DFT results

According to DFT-LDA, a substitutional bismuth impurity at the germanium site (site 2 of 8) in Ge2Si (P1) (substituted fraction x = 1/16) (remark: doubtful: it includes the strain energy of another functional's geometry) has an energy of substitution of 1.27 eV.
According to PET-MAD-S 1.6 (machine-learned potential), a substitutional gold impurity at the platinum site in In3PtY4 (P4/mmm) (substituted fraction x = 1/4) has an energy of substitution of 0.81 eV.
At the GGA-PBEsol level, a substitutional silver impurity at the cadmium site (site 2 of 5) in ordered Cd0.625Zn0.375S (P3m1) (substituted fraction x = 1/15) shows an energy of substitution of 1.79 eV.
According to HSE, a substitutional antimony impurity at the sulfur site (site 3 of 3) in Pb6S5Se (Pmmm) (substituted fraction x = 1/10) (remark: doubtful: it includes the strain energy of another functional's geometry) has an energy of substitution of 2.15 eV.
At the r2SCAN+D3(BJ) level, S substituting for Te in Sb2Se2Te (R-3m) (1 in 7) shows an energy of substitution of -0.23 eV.
According to HSE, a substitutional hafnium impurity at the lutetium site in SnPdLu (P31m) (substituted fraction x = 1/9) has an energy of substitution of 0.94 eV.
According to rVV10, a substitutional phosphorus impurity at the sulfur site (site 1 of 3) in W3NbS3Se5 (P3m1) (substituted fraction x = 1/9) has an energy of substitution of 1.66 eV.
At the r²SCAN level, a substitutional tantalum impurity at the niobium site in Ru3NbSi2 (P4/mmm) (substituted fraction x = 1/4) shows an energy of substitution of -0.13 eV.